Computed values

Task: estimate the r2SCAN meta-GGA result for KBaGdWO6 in F-43m.
Answer: quadrupole coupling size (O) 0.813 MHz and highest NQR line (O) 0.240 MHz

Q: What does r2SCAN meta-GGA give for Zr3Ni6Si2 in Im-3m?
A: The quadrupole coupling size (Ni) is 5.22 MHz, the highest NQR line (Ni) is 2.82 MHz, the field gradient Vzz (Si) is 1.87 ×10²¹ V/m² and the field gradient's asymmetry (Si) is 0.00.

Task: estimate the r2SCAN meta-GGA result for triclinic Sr2InReN4 in P-1, triclinic.
Answer: quadrupole coupling size (Re) 513 MHz and highest NQR line (Re) 145 MHz

Q: What does r2SCAN meta-GGA give for monoclinic Cu2HgGeSe2S2 in C2, monoclinic?
A: The quadrupole coupling size (Ge) is 4.53 MHz, the highest NQR line (Ge) is 0.754 MHz, the field gradient Vzz (Se) is 25.9 ×10²¹ V/m², the field gradient's asymmetry (Se) is 0.57, the field gradient Vzz (S) is 11.0 ×10²¹ V/m² and the field gradient's asymmetry (S) is 0.50.

Q: What does r²SCAN+U give for orthorhombic Sr2MnTiO5 in Ima2, orthorhombic?
A: The quadrupole coupling size (Mn) is 38.7 MHz, the highest NQR line (Mn) is 11.5 MHz, the field gradient Vzz (Ti) is -0.93 ×10²¹ V/m², the field gradient's asymmetry (Ti) is 0.46, the quadrupole coupling size (Ti) is 5.56 MHz and the highest NQR line (Ti) is 1.17 MHz.

Task: estimate the r2SCAN meta-GGA result for trigonal SrGaNpO6 in P-31c, trigonal.
Answer: quadrupole coupling size (Ga) 0.427 MHz, highest NQR line (Ga) 0.213 MHz, field gradient Vzz (Np) 15.2 ×10²¹ V/m², field gradient's asymmetry (Np) 0.00, field gradient Vzz (O) -2.91 ×10²¹ V/m² and field gradient's asymmetry (O) 0.88

Task: estimate the r2SCAN meta-GGA result for tetragonal SrMn2AsP in I4mm, tetragonal.
Answer: quadrupole coupling size (Mn) 21.8 MHz, highest NQR line (Mn) 6.19 MHz, field gradient Vzz (As) -0.25 ×10²¹ V/m², field gradient's asymmetry (As) 0.00, quadrupole coupling size (As) 1.89 MHz and highest NQR line (As) 0.946 MHz

Q: What does r²SCAN+rVV10 give for monoclinic C3H5NO in P21/c, monoclinic?
A: The quadrupole coupling size (N) is 2.64 MHz and the highest NQR line (N) is 2.24 MHz.

Q: What does r²SCAN+rVV10 give for monoclinic TiNbS4 in C2/m, monoclinic?
A: The quadrupole coupling size (Nb) is 45.7 MHz and the highest NQR line (Nb) is 7.59 MHz.

Q: What does r2SCAN meta-GGA give for monoclinic NbSbO5 in C2/c, monoclinic?
A: The quadrupole coupling size (Sb) is 118 MHz and the highest NQR line (Sb) is 32.8 MHz.

Q: What does r2SCAN meta-GGA give for tetragonal CsCuF4 in I4/mcm, tetragonal?
A: The quadrupole coupling size (Cu) is 113 MHz, the highest NQR line (Cu) is 56.6 MHz, the field gradient Vzz (F) is 21.2 ×10²¹ V/m² and the field gradient's asymmetry (F) is 0.14.

Task: estimate the r2SCAN meta-GGA result for orthorhombic CaSc2Se4 in Cmcm, orthorhombic.
Answer: quadrupole coupling size (Sc) 10.1 MHz and highest NQR line (Sc) 2.14 MHz

Q: What does r2SCAN meta-GGA give for tetragonal HfCuSi in I4/mmm, tetragonal?
A: The quadrupole coupling size (Cu) is 8.57 MHz, the highest NQR line (Cu) is 4.59 MHz, the field gradient Vzz (Si) is 1.76 ×10²¹ V/m² and the field gradient's asymmetry (Si) is 0.00.

Task: estimate the r²SCAN+rVV10 result for tetragonal KIn2I3 in I4/mmm, tetragonal.
Answer: quadrupole coupling size (In) 10.5 MHz and highest NQR line (In) 1.75 MHz

Task: estimate the r²SCAN+rVV10 result for monoclinic Rb2Cu2ThTe4 in C2/m, monoclinic.
Answer: quadrupole coupling size (Cu) 8.76 MHz, highest NQR line (Cu) 4.63 MHz, field gradient Vzz (Th) -6.38 ×10²¹ V/m², field gradient's asymmetry (Th) 0.91, quadrupole coupling size (Th) 480 MHz and highest NQR line (Th) 129 MHz

Q: What does r²SCAN+U give for monoclinic Rb2NpBr4Cl2 in C2/m, monoclinic?
A: The quadrupole coupling size (Br) is 77.6 MHz, the highest NQR line (Br) is 39.6 MHz, the field gradient Vzz (Cl) is 5.00 ×10²¹ V/m², the field gradient's asymmetry (Cl) is 0.54, the quadrupole coupling size (Cl) is 9.87 MHz and the highest NQR line (Cl) is 5.17 MHz.

Task: estimate the r²SCAN+rVV10 result for C21H14F2OS in P21.
Answer: quadrupole coupling size (S) 44.8 MHz and highest NQR line (S) 24.0 MHz

Q: What does r2SCAN meta-GGA give for orthorhombic CaAlGe in Pnma, orthorhombic?
A: The quadrupole coupling size (Al) is 3.09 MHz, the highest NQR line (Al) is 0.894 MHz, the field gradient Vzz (Ge) is 8.01 ×10²¹ V/m², the field gradient's asymmetry (Ge) is 0.21, the quadrupole coupling size (Ge) is 37.9 MHz and the highest NQR line (Ge) is 6.30 MHz.

Task: estimate the r2SCAN meta-GGA result for orthorhombic CaGaAs in Cmcm, orthorhombic.
Answer: quadrupole coupling size (Ga) 33.8 MHz, highest NQR line (Ga) 19.0 MHz, field gradient Vzz (As) -12.1 ×10²¹ V/m², field gradient's asymmetry (As) 0.21, quadrupole coupling size (As) 90.9 MHz and highest NQR line (As) 45.8 MHz

Task: estimate the r2SCAN meta-GGA result for orthorhombic ScPt2Zn in Pmmn, orthorhombic.
Answer: quadrupole coupling size (Zn) 7.44 MHz and highest NQR line (Zn) 2.15 MHz

Task: estimate the r²SCAN+rVV10 result for tetragonal Cu2HgI4 in P-42m, tetragonal.
Answer: quadrupole coupling size (I) 523 MHz and highest NQR line (I) 140 MHz

Task: estimate the r2SCAN meta-GGA result for monoclinic CaIn2Si2O8 in P21/c, monoclinic.
Answer: quadrupole coupling size (In) 93.7 MHz, highest NQR line (In) 15.1 MHz, field gradient Vzz (Si) 1.78 ×10²¹ V/m² and field gradient's asymmetry (Si) 0.27

Task: estimate the r2SCAN meta-GGA result for tetragonal MgZr2TiC in P4/mmm, tetragonal.
Answer: quadrupole coupling size (Zr) 87.4 MHz, highest NQR line (Zr) 26.2 MHz, field gradient Vzz (Ti) -12.3 ×10²¹ V/m², field gradient's asymmetry (Ti) 0.00, quadrupole coupling size (Ti) 73.6 MHz and highest NQR line (Ti) 15.8 MHz

Task: estimate the r2SCAN meta-GGA result for trigonal CaYNi2As2 in P-3m1, trigonal.
Answer: quadrupole coupling size (As) 9.47 MHz and highest NQR line (As) 4.73 MHz

Task: estimate the r²SCAN+rVV10 result for rhombohedral K3Bi3USe8 in R-3m, rhombohedral.
Answer: quadrupole coupling size (Bi) 75.1 MHz and highest NQR line (Bi) 12.0 MHz

Task: estimate the r²SCAN+U result for Rb2PuI4Br2 in C2/m.
Answer: quadrupole coupling size (I) 281 MHz, highest NQR line (I) 82.1 MHz, field gradient Vzz (Br) 8.82 ×10²¹ V/m², field gradient's asymmetry (Br) 0.04, quadrupole coupling size (Br) 65.9 MHz and highest NQR line (Br) 32.9 MHz

Task: estimate the r2SCAN meta-GGA result for orthorhombic KCuZnS2 in Cmme, orthorhombic.
Answer: quadrupole coupling size (Cu) 60.5 MHz, highest NQR line (Cu) 30.8 MHz, field gradient Vzz (Zn) 1.81 ×10²¹ V/m², field gradient's asymmetry (Zn) 0.32, quadrupole coupling size (Zn) 5.34 MHz and highest NQR line (Zn) 1.57 MHz

Q: What does r2SCAN meta-GGA give for Ca2Pt4ZnGa3 in P-4m2?
A: The quadrupole coupling size (Zn) is 0.193 MHz and the highest NQR line (Zn) is 0.058 MHz.

Task: estimate the r2SCAN meta-GGA result for tetragonal CmFePO in P4/nmm, tetragonal.
Answer: quadrupole coupling size (O) 0.736 MHz and highest NQR line (O) 0.208 MHz

Q: What does r2SCAN meta-GGA give for monoclinic NaZrVO5 in C2/c, monoclinic?
A: The quadrupole coupling size (Zr) is 83.7 MHz, the highest NQR line (Zr) is 25.0 MHz, the field gradient Vzz (V) is -1.43 ×10²¹ V/m², the field gradient's asymmetry (V) is 0.97, the quadrupole coupling size (V) is 1.80 MHz and the highest NQR line (V) is 0.346 MHz.

Task: estimate the r2SCAN meta-GGA result for YTiAsO in P4/nmm.
Answer: quadrupole coupling size (O) 0.279 MHz and highest NQR line (O) 0.084 MHz

Task: estimate the r2SCAN meta-GGA result for rhombohedral K2SrBe2Cl8 in R-3m, rhombohedral.
Answer: quadrupole coupling size (Sr) 46.9 MHz, highest NQR line (Sr) 7.81 MHz, field gradient Vzz (Be) -0.074 ×10²¹ V/m², field gradient's asymmetry (Be) 0.00, quadrupole coupling size (Be) 0.095 MHz and highest NQR line (Be) 0.048 MHz